When AlPd₄Sr₂Zn₃ in P4̄m2 is calculated with r2SCAN meta-GGA, the ρλ product along the least favorable axis is 23.3 ×10⁻¹⁶ Ω m².
When filled skutterudite BaP₁₂Ru₄ is calculated with r2SCAN meta-GGA, the plasma frequency is 1.73 eV, the r.m.s. Fermi speed is 2.99 ×10⁵ m/s and the figure of merit ρ0λ is 56.5 ×10⁻¹⁶ Ω m².
We ran r2SCAN+rVV10 on BaCu₂SSe₃Si in P1 and found that its average volume per atom is 23.9 Å³/atom.
We ran r2SCAN meta-GGA on Mg₄Rh₂SiSn in P6̄m2 and found that its 3p orbital population per Si atom (occupied states) is 3.5 and its EF-referenced center of mass of the occupied Si 3p partial DOS is -3.07 eV.